DFT results

silver indium disulfide (AgInS₂) (Fd3̄m, cubic); DFT-HSE06; ΔHf: -0.46 eV atom⁻¹
anatase-type tin(IV) oxide(213) slab; DFT-r2SCAN; surface energy γ: 1.28 J/m2
CaCd(CN2)2 (R-3m); DFT-HSE06; mean atomic volume: 13.9 Å³/atom
Dy₂MgTiO₆ (R3m, rhombohedral); DFT-r2SCAN; density: 6.32 g/cm3; ΔE vs. competing phases: 237 meV per atom